Relaxed structures from a DFT study of Ta on Hf's site next to Y on Hf's site in HfO2 (P21/c)

They can include metastable forms and reference structures, such as a clean host or a free molecule. Learned potentials proposed many of the starting structures, and made any amorphous part.

A periodic cell (Hf46O96TaY), relaxed in r2SCAN:
144
Lattice="-4.2421 10.3633 -5.2226 4.2421 10.3633 5.2226 11.0983 -5.1817 -5.2226" pbc="T T T"
Hf 7.745 7.57 -8.933
O 6.174 6.49 -8.001
O 6.598 3.845 -7.798
O 6.685 9.115 -7.723
O 8.481 1.738 -7.016
O 3.369 6.913 -7.019
O 8.6 7.032 -7.018
Hf 5.073 2.797 -6.748
Hf -0.013 7.995 -6.744
Hf 5.102 7.981 -6.737
Hf 7.315 0.217 -6.311
Hf 2.195 5.397 -6.314
Y 7.309 5.362 -6.312
Hf 2.198 10.574 -6.307
Hf 7.296 10.589 -6.321
O 9.088 9.478 -6.083
O 9.047 -0.859 -6.035
O 3.912 4.324 -6.042
O 9.161 4.302 -5.997
O -1.186 9.512 -6.031
O 3.927 9.5 -6.033
O 10.861 -3.845 -5.352
O 10.829 6.594 -5.389
O 5.735 1.304 -5.341
O 10.859 1.338 -5.329
O 0.615 6.518 -5.34
O 5.66 6.572 -5.265
O 0.626 11.698 -5.326
O 5.74 11.695 -5.342
O 10.852 11.701 -5.328
O 6.157 3.782 -5.075
O 1.118 9.026 -5.112
O 6.26 9.047 -5.116
O 8.048 0.863 -4.406
O 2.908 6.026 -4.399
O -2.189 11.225 -4.39
O 2.93 11.216 -4.399
O 8.06 11.218 -4.434
O 8.081 6.065 -4.304
Hf 9.768 -0.215 -4.131
Hf 4.655 4.971 -4.127
Hf 9.762 4.951 -4.121
Hf -0.463 10.149 -4.132
Hf 4.664 10.136 -4.135
Hf 9.779 10.15 -4.117
Hf 9.769 15.323 -4.138
Hf 6.858 2.363 -3.693
Hf 11.996 2.38 -3.697
Hf 6.868 7.547 -3.689
Hf 1.764 7.554 -3.704
Hf 11.992 7.562 -3.693
Hf 1.766 12.728 -3.7
Hf 6.868 12.732 -3.708
Hf 11.977 12.744 -3.695
O 8.595 -1.716 -3.42
O 8.592 3.445 -3.418
O 3.477 3.455 -3.411
O -1.631 8.634 -3.425
O 3.491 8.624 -3.429
O 8.6 8.653 -3.422
O -1.577 13.81 -3.4
O 3.474 13.818 -3.427
O 8.549 13.831 -3.43
O 5.294 1.254 -2.718
O 10.417 1.256 -2.716
O 0.2 6.431 -2.73
O 5.295 6.43 -2.689
O 10.438 6.441 -2.728
O 5.291 11.617 -2.729
O 10.408 11.591 -2.719
O 0.153 11.661 -2.709
O 5.302 16.804 -2.726
O 5.799 -1.253 -2.501
O 0.683 3.926 -2.497
O 5.792 3.924 -2.477
O 10.908 3.918 -2.492
O 0.685 9.127 -2.511
O 5.79 9.111 -2.499
O 10.925 9.103 -2.505
O 0.642 14.266 -2.452
O 5.784 14.287 -2.502
O 2.495 1.733 -1.789
O 7.606 1.727 -1.783
O 12.74 1.717 -1.799
O 2.491 6.922 -1.786
O 7.594 6.94 -1.758
O 12.736 6.909 -1.799
O 2.491 12.094 -1.801
O 7.601 12.078 -1.811
O 2.497 17.289 -1.784
Hf -0.886 2.806 -1.525
Hf 4.221 2.81 -1.517
Hf 9.328 2.811 -1.52
Hf -0.87 7.984 -1.521
Hf 4.222 7.991 -1.521
Hf 9.334 7.99 -1.524
Ta -0.895 13.203 -1.529
Hf 4.222 13.167 -1.527
Hf 1.324 0.216 -1.092
Hf 1.328 5.399 -1.089
Hf 6.437 5.404 -1.079
Hf 11.552 5.401 -1.089
Hf 1.319 10.58 -1.088
Hf 6.434 10.575 -1.088
Hf 1.338 15.778 -1.073
O 3.05 4.321 -0.802
O 8.162 4.329 -0.815
O 13.276 4.315 -0.816
O 3.057 9.522 -0.827
O 8.163 9.504 -0.812
O 3.047 14.683 -0.819
O 4.86 6.524 -0.097
O 9.976 6.512 -0.116
O 4.864 11.698 -0.116
O 0.258 3.848 0.116
O 10.464 3.843 0.109
O 5.358 3.852 0.137
O 0.322 9.04 0.131
O 5.357 9.029 0.113
O 10.476 9.018 0.106
O 0.222 14.201 0.089
O 5.355 14.205 0.109
O 0.255 19.395 0.092
O 2.064 6.034 0.821
O 7.168 6.036 0.833
O 12.288 6.048 0.807
O 2.041 11.223 0.812
O 7.176 11.226 0.813
O 2.056 16.389 0.822
Hf 3.797 4.989 1.085
Hf 8.9 4.968 1.089
Hf 8.904 10.146 1.082
Hf 3.784 10.151 1.082
Hf 3.794 15.327 1.087
Hf 6.008 7.564 1.527
Hf 11.122 7.557 1.523
Hf 6.006 12.738 1.524
O 2.631 8.627 1.796
O 7.731 8.634 1.798
O 2.617 13.814 1.793
O 4.445 6.43 2.509
O 4.43 11.619 2.49
O 4.93 9.112 2.718
Hf 3.359 7.993 3.7

A periodic cell (Hf46O96TaY, charge -1, net moment 1 μB), relaxed in r2SCAN:
144
Lattice="-4.2421 10.3633 -5.2226 4.2421 10.3633 5.2226 11.0983 -5.1817 -5.2226" pbc="T T T"
Hf 7.752 7.551 -8.923
O 6.195 6.425 -7.928
O 6.702 3.932 -7.732
O 6.671 9.097 -7.72
O 8.49 1.703 -7.032
O 3.356 6.911 -7.018
O 8.48 6.892 -7.024
Hf -0.019 7.987 -6.751
Hf 5.114 2.832 -6.742
Hf 5.09 7.987 -6.744
Hf 7.313 0.221 -6.31
Hf 2.194 5.397 -6.301
Ta 7.287 5.422 -6.298
Hf 2.184 10.569 -6.309
Hf 7.312 10.581 -6.314
O 8.962 4.302 -6.157
O -1.18 9.516 -6.058
O 9.036 -0.871 -6.036
O 3.903 4.311 -6.025
O 3.919 9.5 -6.037
O 9.034 9.496 -6.035
O 10.922 6.588 -5.364
O 10.858 -3.846 -5.323
O 5.735 1.336 -5.34
O 10.829 1.323 -5.329
O 0.616 6.519 -5.333
O 5.629 6.526 -5.331
O 0.622 11.7 -5.335
O 5.738 11.693 -5.329
O 10.85 11.705 -5.333
O 6.238 3.847 -5.117
O 1.119 9.019 -5.122
O 6.227 9.035 -5.113
O 7.862 6.017 -4.475
O 8.024 0.819 -4.392
O 2.911 6.026 -4.39
O -2.177 11.214 -4.408
O 2.92 11.208 -4.393
O 8.047 11.225 -4.405
Hf 9.771 -0.222 -4.134
Hf 4.665 4.97 -4.142
Y 9.765 4.998 -4.132
Hf -0.451 10.143 -4.139
Hf 9.774 10.148 -4.129
Hf 4.652 10.153 -4.135
Hf 9.785 15.324 -4.128
Hf 6.874 2.363 -3.686
Hf 11.973 2.386 -3.703
Hf 1.757 7.557 -3.697
Hf 6.839 7.573 -3.705
Hf 12.006 7.567 -3.693
Hf 1.759 12.735 -3.7
Hf 6.879 12.74 -3.692
Hf 11.993 12.737 -3.699
O -1.599 8.599 -3.469
O 8.606 -1.751 -3.431
O 8.581 3.341 -3.393
O 3.489 3.444 -3.425
O 3.494 8.622 -3.433
O 8.608 8.606 -3.446
O -1.624 13.808 -3.435
O 3.487 13.811 -3.431
O 8.604 13.825 -3.416
O 5.283 1.243 -2.717
O 10.419 1.236 -2.715
O 0.192 6.436 -2.72
O 5.291 6.443 -2.709
O 0.191 11.621 -2.736
O 5.304 11.625 -2.723
O 10.408 11.633 -2.725
O 5.293 16.797 -2.717
O 10.481 6.514 -2.646
O 5.798 -1.262 -2.508
O 0.693 3.931 -2.496
O 5.793 3.927 -2.499
O 0.692 9.12 -2.53
O 5.789 9.119 -2.497
O 10.911 9.133 -2.501
O 0.682 14.288 -2.499
O 5.793 14.29 -2.49
O 10.958 3.881 -2.437
O 2.492 1.741 -1.786
O 7.586 1.715 -1.758
O 12.742 1.712 -1.799
O 2.49 6.927 -1.785
O 7.623 6.898 -1.817
O 12.777 6.892 -1.794
O 2.502 12.098 -1.799
O 7.616 12.104 -1.789
O 2.495 17.281 -1.795
Hf -0.877 2.809 -1.517
Hf 4.221 2.811 -1.524
Hf 9.328 2.798 -1.526
Hf -0.9 8.014 -1.53
Hf 4.22 7.993 -1.52
Hf 9.349 7.981 -1.526
Hf -0.886 13.176 -1.526
Hf 4.221 13.171 -1.522
Hf 1.329 0.214 -1.088
Hf 1.317 5.41 -1.083
Hf 6.441 5.4 -1.091
Hf 11.562 5.398 -1.082
Hf 1.324 10.577 -1.092
Hf 6.445 10.59 -1.087
Hf 1.323 15.762 -1.084
O 3.052 4.332 -0.819
O 8.169 4.327 -0.818
O 13.292 4.316 -0.804
O 3.073 9.525 -0.826
O 8.163 9.509 -0.826
O 3.053 14.688 -0.819
O 4.865 6.519 -0.109
O 9.976 6.51 -0.092
O 4.87 11.703 -0.11
O 0.311 8.982 0.044
O 0.253 3.845 0.115
O 5.358 3.848 0.112
O 10.471 3.848 0.136
O 5.367 9.026 0.113
O 10.469 9.016 0.107
O 0.252 14.242 0.121
O 5.353 14.209 0.117
O 0.259 19.392 0.109
O 2.057 6.043 0.817
O 7.173 6.042 0.811
O 12.299 6.039 0.822
O 2.068 11.216 0.824
O 7.173 11.219 0.821
O 2.063 16.399 0.81
Hf 3.782 4.968 1.084
Hf 8.904 4.963 1.091
Hf 3.789 10.147 1.088
Hf 8.904 10.145 1.08
Hf 3.792 15.335 1.091
Hf 11.115 7.548 1.524
Hf 6.003 7.555 1.522
Hf 6.006 12.742 1.527
O 2.623 8.626 1.79
O 7.733 8.626 1.786
O 2.63 13.82 1.801
O 4.434 6.433 2.498
O 4.44 11.616 2.501
O 4.929 9.106 2.722
Hf 3.351 7.987 3.696

A periodic cell (Hf46O96TaY, charge +1, net moment 1 μB), relaxed in HSEsol:
144
Lattice="-4.2175 10.3054 -5.1754 4.2175 10.3054 5.1754 11.0328 -5.1527 -5.1754" pbc="T T T"
Hf 7.696 7.53 -8.846
O 6.14 6.45 -7.913
O 6.562 3.828 -7.737
O 6.643 9.064 -7.652
O 8.424 1.733 -6.95
O 3.35 6.886 -6.943
O 8.539 6.997 -6.918
Hf 5.045 2.78 -6.693
Hf -0.011 7.95 -6.688
Hf 5.071 7.935 -6.678
Hf 7.265 0.211 -6.254
Y 7.279 5.311 -6.29
Hf 2.182 5.366 -6.255
Hf 2.179 10.518 -6.26
Hf 7.25 10.524 -6.258
O 8.992 -0.845 -5.985
O 3.908 4.32 -5.998
O 9.043 9.439 -6.044
O -1.173 9.468 -5.981
O 3.905 9.466 -5.991
O 9.12 4.278 -5.918
O 10.797 -3.826 -5.29
O 5.705 1.309 -5.286
O 10.802 1.324 -5.274
O 0.616 6.484 -5.284
O 10.758 6.534 -5.323
O 0.619 11.636 -5.272
O 5.708 11.641 -5.283
O 10.781 11.614 -5.267
O 5.694 6.529 -5.188
O 1.113 8.979 -5.076
O 6.193 9.009 -5.071
O 6.141 3.782 -5.037
O 8.004 0.873 -4.368
O 2.892 5.989 -4.354
O 7.988 11.098 -4.354
O 2.896 11.153 -4.361
O -2.188 11.148 -4.333
O 8.111 6.088 -4.224
Hf 9.709 -0.209 -4.097
Hf 4.62 4.938 -4.092
Hf 9.846 4.872 -4.08
Hf -0.459 10.096 -4.098
Hf 4.61 10.105 -4.104
Hf 9.727 10.092 -4.098
Hf 9.717 15.238 -4.106
Hf 11.949 2.333 -3.655
Hf 6.816 2.361 -3.661
Hf 1.751 7.517 -3.672
Hf 11.929 7.522 -3.653
Hf 1.749 12.669 -3.664
Hf 6.825 12.663 -3.668
Hf 11.909 12.665 -3.661
Hf 6.728 7.579 -3.619
O 8.569 8.468 -3.486
O 8.552 -1.714 -3.39
O 3.463 3.419 -3.393
O 8.523 3.513 -3.386
O -1.619 8.579 -3.393
O 3.482 8.566 -3.401
O -1.559 13.706 -3.364
O 3.461 13.73 -3.399
O 8.516 13.727 -3.419
O 5.271 1.247 -2.695
O 10.353 1.253 -2.684
O 0.201 6.394 -2.701
O 5.244 6.392 -2.65
O 10.389 6.377 -2.688
O 5.259 11.548 -2.69
O 10.348 11.521 -2.691
O 0.149 11.602 -2.67
O 5.279 16.71 -2.691
O 5.763 -1.243 -2.492
O 0.676 3.901 -2.483
O 5.752 3.907 -2.464
O 10.869 3.874 -2.479
O 10.823 9.046 -2.502
O 0.678 9.08 -2.496
O 5.75 9.062 -2.481
O 5.753 14.205 -2.489
O 0.638 14.186 -2.439
O 2.472 1.729 -1.769
O 7.565 1.736 -1.776
O 12.66 1.712 -1.759
O 2.458 6.899 -1.752
O 12.647 6.891 -1.767
O 2.471 12.039 -1.777
O 7.543 12.036 -1.779
O 2.476 17.206 -1.761
O 7.521 6.913 -1.744
Hf -0.88 2.787 -1.508
Hf 4.193 2.789 -1.507
Hf 9.274 2.803 -1.502
Hf -0.865 7.927 -1.516
Hf 4.176 7.941 -1.491
Hf 9.278 7.912 -1.513
Ta -0.884 13.124 -1.515
Hf 4.202 13.094 -1.512
Hf 1.315 0.211 -1.077
Hf 1.318 5.357 -1.079
Hf 6.39 5.367 -1.056
Hf 11.495 5.365 -1.064
Hf 1.322 10.525 -1.089
Hf 6.394 10.523 -1.069
Hf 1.336 15.685 -1.067
O 8.133 9.463 -0.857
O 3.039 4.302 -0.799
O 8.116 4.314 -0.803
O 13.214 4.305 -0.821
O 3.048 9.488 -0.825
O 3.039 14.611 -0.818
O 4.827 6.486 -0.081
O 9.917 6.478 -0.108
O 4.833 11.635 -0.099
O 0.25 3.821 0.111
O 5.325 3.83 0.128
O 10.402 3.825 0.098
O 0.347 8.962 0.122
O 5.321 8.979 0.103
O 10.412 8.967 0.092
O 0.217 14.099 0.068
O 5.327 14.127 0.1
O 0.252 19.272 0.083
O 2.044 5.961 0.83
O 7.116 5.992 0.836
O 12.21 5.999 0.813
O 2.008 11.135 0.82
O 7.129 11.146 0.807
O 2.037 16.283 0.818
Hf 8.847 4.942 1.083
Hf 3.781 4.954 1.08
Hf 3.763 10.096 1.079
Hf 8.856 10.09 1.061
Hf 3.776 15.244 1.073
Hf 5.971 7.526 1.516
Hf 11.057 7.519 1.514
Hf 5.966 12.665 1.513
O 2.634 8.55 1.771
O 7.697 8.574 1.763
O 2.606 13.726 1.771
O 4.422 6.39 2.499
O 4.401 11.552 2.481
O 4.902 9.062 2.687
Hf 3.349 7.94 3.667

A periodic cell (Hf46O96TaY), relaxed in HSEsol:
144
Lattice="-4.2175 10.3054 -5.1754 4.2175 10.3054 5.1754 11.0328 -5.1527 -5.1754" pbc="T T T"
Hf 7.699 7.529 -8.849
O 6.14 6.454 -7.919
O 6.561 3.829 -7.732
O 6.644 9.065 -7.661
O 8.424 1.741 -6.943
O 3.341 6.886 -6.948
O 8.543 7.002 -6.944
Hf 5.046 2.781 -6.689
Hf -0.012 7.948 -6.685
Hf 5.073 7.934 -6.679
Hf 7.271 0.214 -6.252
Y 7.267 5.331 -6.253
Hf 2.181 5.365 -6.254
Hf 7.254 10.526 -6.262
Hf 2.184 10.513 -6.248
O 9.001 -0.842 -5.989
O 3.895 4.31 -5.994
O 9.116 4.298 -5.957
O 9.04 9.434 -6.037
O -1.172 9.47 -5.984
O 3.91 9.459 -5.987
O 10.799 -3.823 -5.295
O 5.703 1.299 -5.284
O 10.797 1.331 -5.273
O 0.613 6.482 -5.283
O 10.766 6.557 -5.332
O 0.623 11.634 -5.268
O 5.708 11.63 -5.285
O 10.789 11.635 -5.274
O 5.632 6.533 -5.213
O 1.109 8.975 -5.073
O 6.22 8.993 -5.078
O 6.12 3.761 -5.038
O 7.993 0.846 -4.359
O 2.884 5.981 -4.352
O 2.905 11.142 -4.351
O 8.007 11.145 -4.386
O 8.025 6.018 -4.257
O -2.183 11.15 -4.342
Hf 9.712 -0.212 -4.096
Hf 4.629 4.945 -4.093
Hf 9.707 4.927 -4.087
Hf -0.459 10.095 -4.096
Hf 4.637 10.082 -4.1
Hf 9.722 10.095 -4.084
Hf 9.714 15.241 -4.102
Hf 6.817 2.353 -3.659
Hf 11.924 2.367 -3.661
Hf 1.752 7.513 -3.669
Hf 6.826 7.506 -3.654
Hf 11.92 7.521 -3.659
Hf 1.754 12.66 -3.665
Hf 6.827 12.663 -3.672
Hf 11.907 12.675 -3.659
O 8.552 -1.718 -3.397
O 3.463 3.425 -3.387
O 8.551 3.413 -3.397
O -1.612 8.572 -3.404
O 3.476 8.565 -3.405
O 8.555 8.593 -3.399
O -1.559 13.718 -3.373
O 3.461 13.729 -3.404
O 8.508 13.743 -3.406
O 5.265 1.246 -2.685
O 10.358 1.248 -2.684
O 0.2 6.395 -2.697
O 5.265 6.394 -2.658
O 10.378 6.405 -2.695
O 10.35 11.527 -2.687
O 0.149 11.599 -2.674
O 5.261 11.551 -2.696
O 5.272 16.709 -2.693
O 5.763 -1.245 -2.487
O 0.676 3.905 -2.483
O 5.756 3.904 -2.463
O 10.843 3.897 -2.477
O 0.68 9.078 -2.496
O 5.754 9.061 -2.484
O 10.858 9.054 -2.493
O 5.748 14.208 -2.487
O 0.636 14.187 -2.438
O 2.473 1.735 -1.765
O 7.554 1.73 -1.759
O 12.659 1.718 -1.774
O 2.469 6.895 -1.762
O 12.653 6.882 -1.775
O 2.468 12.039 -1.776
O 7.55 12.022 -1.787
O 2.474 17.205 -1.76
O 7.542 6.914 -1.734
Hf -0.88 2.788 -1.513
Hf 4.198 2.792 -1.505
Hf 9.275 2.793 -1.509
Hf -0.864 7.939 -1.508
Hf 4.198 7.945 -1.509
Hf 9.28 7.943 -1.513
Ta -0.887 13.126 -1.517
Hf 4.198 13.092 -1.515
Hf 1.315 0.213 -1.08
Hf 1.319 5.367 -1.077
Hf 6.399 5.372 -1.068
Hf 11.483 5.368 -1.077
Hf 1.309 10.519 -1.076
Hf 6.395 10.514 -1.076
Hf 1.329 15.687 -1.063
O 3.038 4.307 -0.801
O 8.122 4.316 -0.816
O 13.206 4.303 -0.816
O 3.045 9.48 -0.826
O 8.123 9.462 -0.813
O 3.036 14.612 -0.819
O 4.833 6.488 -0.089
O 9.919 6.477 -0.107
O 4.837 11.633 -0.106
O 0.255 3.825 0.108
O 5.325 3.83 0.127
O 10.401 3.821 0.101
O 0.316 8.986 0.121
O 5.323 8.978 0.104
O 10.413 8.968 0.096
O 0.216 14.116 0.074
O 5.322 14.125 0.1
O 0.252 19.285 0.085
O 2.044 5.987 0.823
O 7.117 5.99 0.834
O 12.209 6.003 0.808
O 2.02 11.146 0.813
O 7.126 11.151 0.814
O 2.034 16.283 0.824
Hf 8.85 4.942 1.077
Hf 3.776 4.962 1.074
Hf 3.762 10.096 1.071
Hf 8.853 10.091 1.07
Hf 3.773 15.244 1.075
Hf 5.972 7.523 1.515
Hf 11.056 7.516 1.511
Hf 5.97 12.668 1.512
O 2.623 8.566 1.772
O 7.693 8.574 1.774
O 2.609 13.724 1.768
O 4.421 6.393 2.493
O 4.406 11.553 2.476
O 4.899 9.062 2.685
Hf 3.34 7.946 3.665

A periodic cell (Hf46O96TaY, charge -1, net moment 1 μB), relaxed in HSEsol:
144
Lattice="-4.2175 10.3054 -5.1754 4.2175 10.3054 5.1754 11.0328 -5.1527 -5.1754" pbc="T T T"
Hf 7.705 7.511 -8.838
O 6.16 6.388 -7.848
O 6.656 3.913 -7.667
O 6.63 9.047 -7.658
O 8.433 1.706 -6.96
O 8.427 6.862 -6.954
O 3.329 6.885 -6.947
Hf 5.084 2.813 -6.683
Hf -0.018 7.941 -6.692
Hf 5.061 7.94 -6.685
Hf 7.268 0.217 -6.251
Hf 2.17 10.51 -6.251
Hf 7.268 10.519 -6.255
Hf 2.179 5.365 -6.242
Ta 7.242 5.391 -6.237
O 8.918 4.292 -6.109
O 8.99 -0.854 -5.989
O 3.886 4.297 -5.979
O -1.166 9.475 -6.011
O 3.903 9.46 -5.991
O 8.988 9.454 -5.989
O 10.796 -3.824 -5.267
O 5.702 1.329 -5.284
O 10.768 1.318 -5.273
O 0.615 6.484 -5.278
O 5.598 6.491 -5.275
O 10.86 6.55 -5.307
O 0.62 11.635 -5.279
O 5.707 11.628 -5.272
O 10.788 11.64 -5.277
O 6.199 3.825 -5.078
O 1.11 8.969 -5.082
O 6.189 8.983 -5.075
O 7.808 5.967 -4.422
O -2.172 11.141 -4.362
O 7.992 11.15 -4.357
O 7.969 0.803 -4.344
O 2.887 5.98 -4.343
O 2.896 11.133 -4.346
Hf 9.714 -0.218 -4.098
Hf 4.638 4.943 -4.107
Y 9.706 4.97 -4.098
Hf -0.448 10.089 -4.103
Hf 4.626 10.097 -4.1
Hf 9.717 10.093 -4.094
Hf 9.728 15.241 -4.092
Hf 6.834 2.353 -3.652
Hf 11.901 2.375 -3.667
Hf 1.745 7.516 -3.661
Hf 6.798 7.53 -3.671
Hf 11.933 7.524 -3.658
Hf 1.748 12.666 -3.665
Hf 6.837 12.671 -3.657
Hf 11.922 12.668 -3.663
O 8.563 -1.752 -3.408
O 8.543 3.311 -3.374
O 3.475 3.414 -3.402
O -1.583 8.539 -3.446
O 8.564 8.545 -3.423
O 3.48 8.562 -3.409
O -1.608 13.72 -3.411
O 3.474 13.722 -3.408
O 8.56 13.735 -3.394
O 5.255 1.236 -2.686
O 10.36 1.228 -2.682
O 0.192 6.399 -2.688
O 5.261 6.405 -2.678
O 0.192 11.554 -2.703
O 5.274 11.558 -2.69
O 10.349 11.566 -2.693
O 5.264 16.702 -2.685
O 10.418 6.473 -2.618
O 5.762 -1.253 -2.493
O 0.687 3.909 -2.482
O 5.757 3.907 -2.484
O 0.685 9.069 -2.512
O 5.753 9.069 -2.482
O 10.844 9.081 -2.486
O 0.676 14.209 -2.485
O 5.757 14.211 -2.476
O 10.892 3.86 -2.423
O 2.47 1.743 -1.763
O 12.66 1.714 -1.775
O 2.469 6.899 -1.762
O 7.568 6.873 -1.792
O 12.693 6.865 -1.77
O 2.481 12.042 -1.776
O 7.565 12.046 -1.766
O 2.473 17.196 -1.771
O 7.533 1.721 -1.734
Hf -0.871 2.791 -1.506
Hf 4.198 2.793 -1.512
Hf 9.276 2.782 -1.514
Hf 4.196 7.946 -1.508
Hf 9.294 7.934 -1.515
Hf -0.894 7.968 -1.516
Hf -0.879 13.099 -1.514
Hf 4.197 13.096 -1.51
Hf 1.32 0.212 -1.076
Hf 1.308 5.378 -1.071
Hf 6.401 5.368 -1.079
Hf 11.492 5.365 -1.072
Hf 1.315 10.517 -1.079
Hf 6.405 10.528 -1.075
Hf 1.314 15.672 -1.072
O 3.041 4.319 -0.819
O 8.128 4.316 -0.82
O 13.221 4.304 -0.805
O 3.062 9.483 -0.826
O 8.123 9.467 -0.827
O 3.042 14.619 -0.82
O 4.838 6.484 -0.1
O 9.919 6.475 -0.084
O 4.843 11.639 -0.101
O 0.305 8.934 0.04
O 0.25 3.823 0.107
O 5.325 3.826 0.103
O 10.407 3.826 0.126
O 5.334 8.975 0.104
O 10.407 8.965 0.098
O 5.32 14.129 0.108
O 0.249 14.16 0.111
O 0.255 19.283 0.101
O 2.039 5.998 0.817
O 7.124 5.997 0.812
O 12.218 5.994 0.823
O 2.051 11.143 0.823
O 7.124 11.144 0.821
O 2.043 16.296 0.811
Hf 3.761 4.942 1.073
Hf 8.852 4.937 1.079
Hf 3.769 10.092 1.076
Hf 8.853 10.09 1.068
Hf 3.77 15.251 1.079
Hf 5.967 7.515 1.511
Hf 11.048 7.508 1.512
Hf 5.97 12.672 1.515
O 2.615 8.566 1.766
O 7.695 8.567 1.763
O 2.622 13.731 1.777
O 4.41 6.396 2.484
O 4.416 11.551 2.487
O 4.899 9.056 2.69
Hf 3.332 7.941 3.661
